| Formula | System | Functional | Remark | ¹¹⁵In nuclear quadrupole coupling constant (C_Q) [MHz] |
|---|---|---|---|---|
| amorphous InGaZnO4 with a low mass density of 5.53 g cm⁻³ | In atom (bonded to 6 O at 2.10 to 2.34 Å), sample 2, generated by quenching, no defect introduced | LAK on r2SCAN geometries | such values missed their lab check, which had only other elements; a learned potential made the glass | -185 |